DFT results

Formula & Symmetry & System & Theory & Remark & Surface energy [J/m2] \\
\hline
HfZrN2 & Pmmn & (100) surface, 9.4 Å film & PBE & doubtful: it includes the strain energy of another functional's geometry & 2.55 \\
Ge2SiC & P3m1 & (11-20) surface, 7.1 Å film & PBEsol & - & 0.75 \\
C3 Ge5 & Cm & (010)-oriented surface, 8.4-Å-thick slab & PBEsol & - & 0.52 \\
Pt1 Ru2 & C2/m & (110)-oriented surface, 5.2-Å-thick slab & r²SCAN & doubtful: it includes the strain energy of another functional's geometry & 2.78 \\